Computed values

In4GeBi2S (I-42m) | PET-MAD-S 1.6 (machine-learned potential) | mean atomic volume: 32.7 Å^3/atom
tetragonal SrLa₂Se₂F₄ (I4/mmm) | GGA-PBEsol | bulk modulus B0: 85 GPa
cubic Co₅Al₃ (Im3̄m) | PBEsol+DMFT | largest lasting magnetic moment of any d shell in the paramagnetic regime: 1.519 Bohr magnetons | instantaneous d-shell moment (maximum over sites): 1.832 Bohr magnetons | ratio of the quasiparticle effective mass to the band mass: 4.270
orthorhombic La₂PtCu (Amm2) | r²SCAN | mean atomic volume: 25.3 Å^3/atom
hexagonal CaRu₂Ga₃ (P6/mmm) | OFR2 | mean atomic volume: 17.1 Å^3/atom
orthorhombic Rb₂Al₂SiGe (Amm2) | evGW@r2SCAN | computed band gap Eg: 0.55 eV
tetragonal Ti₂W₂Ru (I4/mmm) | PET-OMat-S (machine-learned potential) | C44: 77.32 GPa | Hill-averaged Poisson ratio: 0.315 | polycrystalline P-wave velocity: 5.234 km s⁻¹ | polycrystalline transverse sound velocity: 2.721 km s⁻¹ | Debye temperature from elastic constants: 363.4 K
tetragonal HfNb₂Mn₃ (P4/mmm) | PET-OMat-S (machine-learned potential) | C44: 53.67 GPa | Hill-averaged Poisson ratio: 0.322 | polycrystalline P-wave velocity: 5.393 km s⁻¹ | polycrystalline transverse sound velocity: 2.766 km s⁻¹ | Debye temperature from elastic constants: 375.2 K
RbSrMg4 (F-43m) | GGA-PBEsol | E_f: 0.07 eV atom⁻¹
tetragonal NiRh₃Zr₈ (P422) | r²SCAN | DOS within ~0.4 eV of EF: 1.179 states/eV per atom | highest phonon frequency at q = 0 for the cell used in the calculation: 215.6 1/cm | mixing enthalpy with respect to I4/mcm RhZr₂ and I4/mcm NiZr₂: -3.147 meV per atom
monoclinic Cd₂Sn₂As₂BiSb (C2), +2.4% uniaxial strain along [100] | SevenNet-l3i5+D3(BJ) (machine-learned potential) | strain-induced change in total energy: 1.493 meV per atom | uniaxial tensile stress (negative in compression): 0.641 GPa
3R delafossite YCuO₂ | r²SCAN | E_f: -2.60 eV atom⁻¹
orthorhombic Cs₂AuAs (Cmcm) | evGW0@r2SCAN | computed direct gap Eg,dir: 1.869 eV
solid hydrogen peroxide (HO), at 8 GPa | HSE06+D3 | computed direct gap Eg,dir: 7.457 eV
orthorhombic Sn₃PbSi₂ (Imm2) | GGA-PBEsol | DOS within ~0.2 eV of EF: 0.085 states/eV per atom | shear modulus (VRH average): 25.41 GPa | VRH Young's modulus: 64.99 GPa | Hill-averaged Poisson ratio: 0.279 | polycrystalline P-wave velocity: 3.829 km s⁻¹ | polycrystalline transverse sound velocity: 2.121 km s⁻¹
tetragonal LaRhSi (P4/nmm), on the lattice of CaRhSi | PBEsol+U | DOS within ~0.2 eV of EF: 0.737 states/eV per atom
cubic Sr₈RuRh₃ (Pm3̄m) | MACE-MPA-0 (machine-learned potential) | shear modulus (VRH average): 10.29 GPa | VRH Young's modulus: 27.30 GPa | C11: 65.02 GPa | C12: 6.68 GPa | C44: 4.21 GPa | Hill-averaged Poisson ratio: 0.326
orthorhombic Al₃GaP₂As₂ (Amm2), +1.6% uniaxial strain along [100], other dimensions held | r²SCAN | strain-induced change in total energy: 2.647 meV per atom | uniaxial tensile stress (negative in compression): 2.418 GPa
Lu2AsBi (R-3m), -1.2% biaxial strain in the (0001) plane | HSE | mean atomic volume: 26.0 Å^3/atom
tetragonal Fe₃Zn (P4/mmm) | GGA-PBEsol (remark: doubtful: it relaxed to a cell whose proportions differ from the given one's by over 8%) | mean atomic volume: 11.0 Å^3/atom
orthorhombic MgZr₂O₅ (Cmcm) | GGA-PBEsol | static k value: 13.6
Zr4NiCo (I422) | GGA-PBEsol | mean atomic volume: 17.6 Å^3/atom
cubic LaAu₃B (Pm3̄m) | PET-OMAD-S (machine-learned potential) | polycrystalline P-wave velocity: 3.357 km s⁻¹ | polycrystalline transverse sound velocity: 1.355 km s⁻¹ | Debye temperature from elastic constants: 172.2 K
orthorhombic WMoRuPt (Pmmm) | GGA-PBEsol | bulk modulus B0: 322 GPa
monoclinic Cu₂HgSiSe₂Te₂ (C2) | r²SCAN (remark: doubtful: the gap is so narrow that the bands may be inverted) | hole effective mass mh* harmonically averaged over directions: 0.111 m_e
orthorhombic TaZr₂TiN₄ (Pmm2) | r²SCAN | DOS within ~0.2 eV of EF: 0.386 states/eV per atom
trigonal Sn₄Zn₂S₃Se₃ (P3m1) | HSE | computed direct gap Eg,dir: 1.174 eV | hole effective mass mh* harmonically averaged over directions: 0.384 m_e
Rh2CuSi (P4/mmm) | GGA-PBEsol | C13: 180.1 GPa | C33: 270.7 GPa | C44: 105.5 GPa | isotropically averaged Drude plasma energy: 5.016 eV | basal-plane Drude plasma energy ħω_p: 5.220 eV | c-axis unscreened plasma energy: 4.581 eV
monoclinic IrPtAg₂Cu₆ (Pm) | MS-PBEl | mean atomic volume: 13.3 Å^3/atom
orthorhombic Ag₂GeTe₃ (Imm2) | HSE | mean atomic volume: 31.6 Å^3/atom
ScInN2 (P4/nmm) | GGA-PBEsol | C13: 131.0 GPa | C33: 317.7 GPa | C44: 135.4 GPa | Hill-averaged Poisson ratio: 0.240 | polycrystalline P-wave velocity: 7.373 km s⁻¹ | polycrystalline transverse sound velocity: 4.312 km s⁻¹
rhombohedral PdNiF₆ (R3̄) | r²SCAN | E_f: -1.79 eV atom⁻¹